formula & space group & case & method & remark & electron affinity [eV] \\
\hline
TiS3 (titanium trisulphide) & #11 & (10-1) facet, terminated by a half layer of S, with Ti, a half layer of S and S beneath, from the bulk band edges & HSE06 & - & 4.53 \\
wolframite-type ferric niobate & - & (010) facet, terminated by 2 O, with Fe beneath, from the bulk band edges & r2SCAN+U & - & 4.60 \\
rhombohedral holmium oxide fluoride & - & (01-12) facet, OF-terminated, with Ho beneath, from the bulk band edges & r2SCAN & 4f levels left out & 1.29 \\
MgV2O4 & #88 & (101) facet, terminated by a half layer of V, with Mg beneath, from the bulk band edges & HSE06 & - & 1.35 \\
RbSn2Br5 & I4/mcm & (001) surface, ending in half a plane of Rb over 2 Br, from the bulk band edges & HSE06 & - & 2.34 \\
ordered Mg0.5Hg0.5SiAs2 & #82 & (110) facet, As-terminated, with MgSi beneath, from the bulk band edges & HSE06 & - & 3.83 \\
ordered Mg0.25Hg0.75S & #215 & (110) facet, MgHgS2-terminated, with Hg2S2 beneath, from the bulk band edges & HSE06 & - & 4.96 \\
CdBeS2 & #122 & (001) facet, terminated by Cd (out of CdBe), with 2 S beneath, from the bulk band edges & HSE06 & - & 2.44 \\
WSi2O6 & #15 & (11-1) facet, O-terminated, with Si beneath, from the bulk band edges & r2SCAN+U & - & 5.05 \\
KLiYF5 (potassium lithium yttrium fluoride) & #14 & (010) facet, F-terminated, with Li beneath, from the bulk band edges & r2SCAN & - & 0.59 \\
kesterite Cu2BeSnSe4 & - & (110) facet, Se-terminated, with CuBe beneath, from the bulk band edges & r2SCAN & - & 5.09 \\
K2CrO4 & Pnma & (001) surface, ending in K over 2 O, from the bulk band edges & HSE06 & - & 2.03 \\
3R-silver iron oxide & - & (01-15) facet, terminated by a half layer of Ag, with O beneath, from the bulk band edges & HSE06 & - & 3.09 \\
C20H26MnN4O12S2 & #2 & (1-10) facet, terminated by H2O (out of CH2O), with 2 O (out of HO2), 2 H, H, 2 H (out of CH2), H (out of H2N), C3O (out of C4O), CS, MnC2H3N2O4 (out of MnC2H4N2O4) and CS beneath, from the bulk band edges & r2SCAN+rVV10 & - & 4.17 \\
PtSe & #131 & (100) facet, terminated by a half layer of PtSe2, with Pt beneath, from the bulk band edges & r2SCAN & - & 5.59 \\
BeSnSb2 & #122 & (110) facet, Sb-terminated, with BeSn beneath, from the bulk band edges & r2SCAN+rVV10 & - & 4.44 \\